Cd2OSe (R-3m) was studied in PBEsol, where its cell volume per atom equals 17 A^3/atom.